According to PBE+D3(BJ), tin iodide (SnI2) in P-3m1, no. 164 has a mean electronic relative permittivity of 7.042 and a long-wavelength refractive index (mean over directions) of 2.654.

At the PBEsol level, CsRbRe2N4F4 in C2 (remark: doubtful) shows a mean electronic relative permittivity of 6.241.

At the PBEsol level, cesium potassium thallium oxide (CsK3Tl4O4) in P1, no. 1 shows a mean electronic relative permittivity of 5.160 and a long-wavelength refractive index (mean over directions) of 2.272.

At the PBE level, potassium tantalum niobium oxide (K2TaNbO6) in Fm-3m, no. 225 shows a mean electronic relative permittivity of 5.966, a long-wavelength refractive index (mean over directions) of 2.443 and a birefringence (extraordinary less ordinary index) of 0.000. In experiments on KTa0.5Nb0.5O3 (alloy), the refractive index is 2.275 (film, at 488 nm).